First-principles data

| Formula | Case | Functional | Remark | Result |
|---|---|---|---|---|
| P21/c monoclinic ZrO2 with cation-site Ga (3.12%) and anion-site F (1.56%) | zero pressure, one Zr31GaO63F SQS | DFT-HSE06 | - | mean static permittivity (at fixed strain) 19.0; lowest principal static permittivity (at fixed strain) 16.1; middle principal static permittivity (at fixed strain) 19.8; highest principal static permittivity (at fixed strain) 21.1 |
| CaHfO3 in its perovskite form | biaxially strained (110) film, ε = -2%, Pnma structure, a_pc ≤ b_pc, single domain, clamped (constant strain), T = 0 K | DFT-PBEsol | not checked against measurements | mean static permittivity 26.5; static permittivity normal to the film 25.5; static permittivity along a 24.9; static permittivity along b 24.9; static permittivity along c 29.7 |
| polar orthorhombic (Pca21) ZrO2 with Mg on 3.12% of the cation sites and compensating vacancies on 1.56% of the O sites | (111) film, ε_xx = ε_yy = -2%, single SQS cell (Zr31MgO63) | r2SCAN+rVV10 | not checked against measurements | mean static permittivity (at fixed strain) 24.0; static permittivity normal to the film (at fixed strain) 25.5; mean optical permittivity 4.98; static permittivity along the long axis a (at fixed strain) 20.1; static permittivity along b (at fixed strain) 24.5; static permittivity along the polar axis c (at fixed strain) 27.4 |
| polar orthorhombic (Pca21) HfO2 with Mg on 9.38% of the cation sites and compensating vacancies on 4.69% of the O sites | zero pressure, one Hf29Mg3O61 SQS | r2SCAN+rVV10 | - | mean static permittivity (at fixed strain) 22.0; static permittivity along the long axis a (at fixed strain) 18.6; static permittivity along b (at fixed strain) 22.3; static permittivity along the polar axis c (at fixed strain) 25.0 |
| monoclinic HfO2 (P21/c) alloyed with Ti at 6.25% of the metal sites | in-plane lattice fixed to the polar phase's (111) plane at +1% biaxial strain, most stable orientation of this phase, one Hf30Ti2O64 special quasirandom structure | r2SCAN+rVV10 | not checked against measurements; the monoclinic phase is strongly distorted | mean static permittivity (at fixed strain) 32.3; static permittivity normal to the film (at fixed strain, with its long axis at about 55° to the film's normal, its twofold axis at about 55° to the film's normal and the normal within its acute angle) 22.1; mean optical permittivity 4.65; lowest principal static permittivity (at fixed strain) 16.5; middle principal static permittivity (at fixed strain) 26.3; highest principal static permittivity (at fixed strain) 54.1 |
| P21/c ZrO2 co-doped with 12.5% Y and 6.25% Ti on the cation sublattice, charge-compensated by vacancies on 3.12% of O sites | zero pressure, one Zr26Y4Ti2O62 SQS | DFT (LDA) | - | mean static permittivity (at fixed strain) 19.7; lowest principal static permittivity (at fixed strain) 16.2; middle principal static permittivity (at fixed strain) 20.4; highest principal static permittivity (at fixed strain) 22.5 |
| tetragonal (P42/nmc) ZrO2 co-doped with La on 12.5% and Ge on 6.25% of the cation sites, with compensating vacancies on 3.12% of the O sites | zero pressure, one Zr26La4Ge2O62 SQS | DFT (LDA) | the same calculation in r2SCAN+rVV10 missed its lab check; the tetragonal cell is distorted, and is tetragonal only on average | mean static permittivity (at fixed strain) 32.4; lowest principal static permittivity (at fixed strain) 27.9; middle principal static permittivity (at fixed strain) 29.5; highest principal static permittivity (at fixed strain) 39.9 |
| polar orthorhombic (Pca21) Hf0.5Zr0.5O2 with Ba on 3.12% of the cation sites and compensating vacancies on 1.56% of the O sites | (001) film at 0% biaxial strain, one quasi-random Zr16Hf15BaO63 cell | DFT-PBEsol | not checked against measurements | mean static permittivity (at fixed strain) 24.6; static permittivity normal to the film (at fixed strain) 25.8; mean optical permittivity 5.31; static permittivity along the long axis a (at fixed strain) 21.8; static permittivity along b (at fixed strain) 26.3; static permittivity along the polar axis c (at fixed strain) 25.8 |
| t-HfO2:Cd (P42/nmc) with 3.12% Cd on the cation sublattice and 1.56% charge-compensating V_O on the O sublattice | zero pressure, one Hf31CdO63 SQS | DFT-r2SCAN | the same calculation in r2SCAN+rVV10 missed its lab check; the tetragonal cell is distorted, and is tetragonal only on average; the cell is held, and may deform if free; linear only in small fields; functionals disagree widely; the atoms moved further after the cell was relaxed, which leaves some stress | mean static permittivity (at fixed strain) 143.5; lowest principal static permittivity (at fixed strain) 22.2; middle principal static permittivity (at fixed strain) 68.2; highest principal static permittivity (at fixed strain) 340.0 |
| monoclinic (P21/c) Hf0.5Zr0.5O2 with La on 3.12% of the cation sites and F on 1.56% of the anion sites | stress-free, one quasi-random Zr16Hf15LaO63F cell | r2SCAN+rVV10 | - | mean static permittivity (at fixed strain) 18.8; lowest principal static permittivity (at fixed strain) 15.4; middle principal static permittivity (at fixed strain) 19.8; highest principal static permittivity (at fixed strain) 21.3 |
| P21/c monoclinic HfO2 with cation-site Sc (3.12%) and anion-site H (1.56%) | zero pressure, one Hf31ScO63H SQS | DFT-HSE06 | - | mean static permittivity (at fixed strain) 16.8; lowest principal static permittivity (at fixed strain) 14.2; middle principal static permittivity (at fixed strain) 17.3; highest principal static permittivity (at fixed strain) 18.8 |
| perovskite SrTiO3 | (111) film clamped to the lattice of SrMoO3, space group Cc, pseudocubic axes a ≤ b ≤ c, single domain at 0 K and fixed strain | r2SCAN+rVV10 with PBEsol's Born charges and ε∞ | this method missed its lab check; functionals disagree over twofold along one direction; functionals give different space groups; the cell is polar, so this may be a frozen ferroelectric's response; omits the quantum motion that keeps real SrTiO3 non-polar | mean static permittivity 167; static permittivity normal to the film 120; static permittivity along a 102; static permittivity along b 189; static permittivity along c 209 |